ordered Ti0.5Zr0.5C (space group R-3m)
functional: DFT-r2SCAN
density of states within about 0.2 eV of the Fermi level: 0.135 states/eV per atom
Drude plasma energy (mean over directions): 3.531 eV
Drude plasma energy (in the basal plane): 3.463 eV
Drude plasma energy (along c): 3.664 eV
resistivity times mean free path, ρλ (mean over directions): 27.02 10⁻¹⁶ Ω m²
resistivity times mean free path, ρλ (in the basal plane): 28.74 10⁻¹⁶ Ω m²

TiPd5Zn (space group P4/mmm)
functional: DFT-PBEsol
formation energy: -0.46 eV/atom